{"formula": "1T-Nb₂CS₂", "sg": "#164", "xc": "r2SCAN+D3", "density [g/cm³]": 5.46, "states at Fermi level [per eV per atom]": 0.29}
{"formula": "cubic Hg₃Sb₂Se₆", "sg": "#217", "xc": "r2SCAN+rVV10", "net moment [μB/atom]": 0.0}